Calculated properties

| compound | symmetry | method | result |
|---|---|---|---|
| HgPbTeSe | Pmm2, #25 | r2SCAN meta-GGA | average volume per atom 38 Å³/atom |
| AuCdI3 | C2/m | vdW-DF2 | average volume per atom 40 Å³/atom |
| Cs4PdPtH4 | Cmmm | PET-MAD-S 1.6 (machine-learned potential) | formation energy per atom -0.3 eV/atom |
| Ca4Au4As3P | Cm, #8 | DFT (PBEsol) | average volume per atom 21 Å³/atom |
| beta-Ta2H | C222, #21 | DFT-LDA | average volume per atom 12 Å³/atom |
| Ti2RuNiAl2 | P-6m2, #187 | r2SCAN meta-GGA | density 6.000 g/cm³; mean distance to the closest neighbouring atom 2.519 Å; a-axis lattice constant 4.338 Å; c-axis lattice parameter 5.256 Å; mean bond length between the Ru site and its 11 nearest neighbours 2.693 Å |
| TaCrC | P3m1, #156 | HSE06 hybrid DFT | bulk modulus K 272 GPa |
| Zr5TaPd2Zn4 | I4/mmm, #139 | r2SCAN meta-GGA | DOS near EF (about ±0.4 eV) 0.739 states/eV per atom; highest zone-center phonon frequency of the computed cell 221.8 cm-1 |